Simulation summary

r2SCAN meta-GGA run on FeAsSe in P2₁, Mössbauer hyperfine parameters of 57Fe finished: average Mössbauer isomer shift with respect to α-iron = 0.29 mm/s
r2SCAN meta-GGA run on Ti₃Cr₃Fe₂Li₄O₁₆ in P1, Mössbauer hyperfine parameters of 57Fe finished: average Mössbauer isomer shift with respect to α-iron = 0.55 mm/s